Within optB86b-vdW on r2SCAN geometries, vacancy-assisted bismuth migration in nickel disilicide (Fm-3m) (on Si's site, paired with a vacancy of Si, rich limits set by the pure elements or spontaneous vacancies, ignoring other compounds) (remark: the same calculation in r2SCAN missed its lab check; an upper bound; diffusion in real samples may be far faster) is found to have an activation energy for diffusion including vacancy formation in the nickel-rich limit of 0.63 eV and an activation energy for diffusion including vacancy formation in the silicon-rich limit of 1.12 eV.